First-principles data

r2SCAN+rVV10 predicts that a magnesium substitutional on indium (MgIn) in a sheet of InGaSeTe (site fraction 1/9) (remark: doubtful) has a substitution energy of 0.01 eV.

MACE-MPA-0+D3(BJ) (machine-learned potential) gives a cerium substitutional on hafnium (CeHf) in hafnium triselenide (P21/m, #11) (site fraction 1/8) a substitution energy of -0.45 eV.

r²SCAN gives a manganese substitutional on cobalt (MnCo) (next to 8 Co and 4 Ti) in Ti2RhCo5 (I4/mmm, #139) (site fraction 1/20) (remark: doubtful: it includes the strain energy of another functional's geometry) a substitution energy of -2.78 eV.

PBEsol gives a ruthenium substitutional on calcium (RuCa) in fluorite calcium difluoride (site fraction 1/8) (remark: doubtful: the cell's symmetry or starting geometry may have kept it from a lower structure) a substitution energy of 10.14 eV.

r²SCAN predicts that a scandium substitutional on niobium (ScNb) in C15 NbCr2 (site fraction 1/8) has a substitution energy of 0.16 eV.

r²SCAN gives a manganese substitutional on iron (MnFe) in Cs4KLiFe2F12 (R-3m, #166) (site fraction 1/4) a substitution energy of -0.86 eV.

r²SCAN gives Co substituting for Ni in FeNiAs (P-62m) (1 in 9) (remark: not the ground state; doubtful) a substitution energy of 0.21 eV.

HSE06 predicts that a calcium substitutional on tungsten (CaW) in 2H-tungsten(IV) telluride (site fraction 1/8) (remark: doubtful: it includes the strain energy of another functional's geometry) has a substitution energy of 0.92 eV.

HSE06+D3(BJ) gives Se substituting for S (site 1 of 6) in Sb2S3 (P-1) (1 in 24) a substitution energy of 0.31 eV.

HSE06 gives Fe substituting for Mn in CaMnC2O6 (R-3) (1 in 4) (remark: doubtful: it includes the strain energy of another functional's geometry) a substitution energy of 0.92 eV.

r²SCAN gives a germanium substitutional on arsenic (GeAs) (site 4 of 4) in In2GaPAs2 (Pm, #6) (site fraction 1/8) a substitution energy of 1.40 eV.

WC gives a bismuth substitutional on tungsten (BiW) in tungsten diphosphide (C2/m, #12) (site fraction 1/12) (remark: doubtful: it includes the strain energy of another functional's geometry) a substitution energy of 5.44 eV.

mBEEF gives a sulfur substitutional on phosphorus (SP) (site 1 of 8) in In3Al5P8 (R3m, #160) (site fraction 1/24) (remark: doubtful: it includes the strain energy of another functional's geometry) a substitution energy of 0.59 eV.

HSE06 predicts that an arsenic substitutional on selenium (AsSe) (site 5 of 6) in MgCdSe2 (P3m1, #156) (site fraction 1/24) (remark: doubtful: it includes the strain energy of another functional's geometry) has a substitution energy of 3.30 eV.

PET-OMat-S (machine-learned potential) predicts that a gallium substitutional on tin (GaSn) (5-fold site) in Ba2Pd4Sn3Bi (C222, #21) (site fraction 1/9) has a substitution energy of 0.08 eV.

PBEsol+D3(BJ) gives an indium substitutional on cadmium (InCd) (site 2 of 2) in MgCd2Hg4Te7 (P1, #1) (site fraction 1/4) (remark: doubtful: it includes the strain energy of another functional's geometry) a substitution energy of 0.62 eV.